compound	symmetry	case	functional	Drude plasma frequency [eV]
Hf5 Sn4	P6_3/mcm	-	r2SCAN+rVV10, from the optical spectrum	3.15
L21 Co2TaAl	-	-	r2SCAN, from the optical spectrum	3.25
Ir3 Sc4	R-3m	-	r2SCAN+D4, from the optical spectrum	3.70
Ti8C3N4	P4332	-	r2SCAN+rVV10, from the optical spectrum	2.00
Al2 Pt5 Y1	I4/mmm	-	r2SCAN, from the optical spectrum	4.14
Pd7Zn	Fm-3m	-	r2SCAN, from the optical spectrum	6.15
In3 Pd5	Pbam	-	r2SCAN, from the optical spectrum	4.21
Ag2 Au2 In1	C2/c	wavelength: 248, thickness: 10	r2SCAN, from the optical spectrum	7.03
Ga1 Ho4 Se3	Pm-3m	-	r2SCAN+rVV10, from the optical spectrum	3.51
epsilon-Fe2N-type V2C	-	-	r2SCAN, from the optical spectrum	2.91
Ho3 Sn1 Te2	Immm	-	r2SCAN, from the optical spectrum	3.90
O1 Sc6 Sn2	Fm-3m	-	r2SCAN, from the optical spectrum	2.58
Co1 Ga2 Zr6	P-62m	-	r2SCAN, from the optical spectrum	3.66
YGe3	Cmcm	-	r2SCAN+rVV10, from the optical spectrum	5.29
Fe4Ni3	P-1	-	r2SCAN, from the optical spectrum	6.20
K2 Sb1 Sn1	Pbcm	wavelength: 633, thickness: 10	r2SCAN, from the optical spectrum	2.19
Si2 Ti2 W1	P4/mbm	-	r2SCAN, from the optical spectrum	2.88
Ca7 N2 Sb3	I4/mmm	-	r2SCAN, from the optical spectrum	2.04
Cu5 La4 Sb8	P4mm	-	r2SCAN, from the optical spectrum	4.42
Pd4 Te1	Fdd2	-	r2SCAN, from the optical spectrum	3.45
Br2 Ho2 S1	R-3m	-	r2SCAN, from the optical spectrum	2.66
N1 P2 Zr6	P-62m	-	r2SCAN, from the optical spectrum	2.31
perovskite SrRhO3	Pnma	-	r2SCAN, from the optical spectrum	1.88
Pd1 Sc1 Zn1	Cmcm	-	r2SCAN, from the optical spectrum	4.91